ordered InTe₀.₅Se₀.₅ in R3m, #160 was studied in r²SCAN+D3(BJ), where its formation energy per atom equals -0.5 eV/atom.

A (010) slab of NaCdSb in Pnma, #62 (9.4-Å-thick slab) was studied in LDA, where its computed Eg^dir equals 0.245 eV.

Within PET-OMat-S (machine-learned potential), Zr substituting for Hf in HfMo2 in Fd-3m (1 in 8) is found to have a substitution energy E_sub of 0.1 eV.

Within r²SCAN, Ti2TaNbRu4 in P4/mmm is found to have a cell parameter a of 4.404 Å and a cell length c of 6.243 Å.